{"compound": "C13H9NSe", "space_group": "#19", "system": "P = 1 GPa", "method": "MS-PBEl", "calculated minimum direct band gap [eV]": 2.551}
{"compound": "Cr6FePt5", "space_group": "#71", "method": "DFT-PBEsol", "remark": "doubtful", "density ρ [g/cm^3]": 14.61, "mean nearest-neighbour (NN) spacing [angstrom]": 2.572, "unit-cell edge length a [angstrom]": 3.677, "lattice parameter b [angstrom]": 7.527, "c-axis length [angstrom]": 11.03, "average nearest-neighbor distance at the 8-coordinate Pt site [angstrom]": 2.608}
{"compound": "SiSn", "space_group": "#8", "system": "biaxial ε∥ = -1%, (001) plane", "method": "DFT-r2SCAN", "unit-cell edge length a [angstrom]": 11.58, "lattice parameter b [angstrom]": 4.194, "c-axis length [angstrom]": 14.33, "density ρ [g/cm^3]": 4.203, "mean nearest-neighbour (NN) spacing [angstrom]": 2.490, "shortest bond length from Sn to its first coordination sphere [angstrom]": 2.510}
{"compound": "PtCu5Al4", "space_group": "#156", "system": "biaxial ε∥ = -1.2%, (0001) plane", "method": "EAM (force field)", "volume per atom [Å^3/atom]": 13.8}
{"compound": "Zr5Sn2C3", "space_group": "#166", "method": "DFT-r2SCAN", "density of states N(E) averaged over approximately EF ± 0.2 eV [states/eV per atom]": 0.275}
{"compound": "Pb3HgTe4", "space_group": "P4/mmm", "system": "at 6 GPa", "method": "PET-MAD-S 1.6 (machine-learned potential)", "volume per atom [Å^3/atom]": 29.9}
{"compound": "AuCuO2", "space_group": "#166", "method": "optPBE-vdW", "density of states N(E) averaged over approximately EF ± 0.2 eV [states/eV per atom]": 0.517, "average Fermi velocity [10⁵ m/s]": 3.127}
{"compound": "CuIn3", "space_group": "P3m1", "method": "DFT-r2SCAN", "unit-cell edge length a [angstrom]": 3.331, "c-axis length [angstrom]": 27.82, "density ρ [g/cm^3]": 7.602, "mean nearest-neighbour (NN) spacing [angstrom]": 2.916, "shortest distance between copper and a neighbouring atom [angstrom]": 2.719}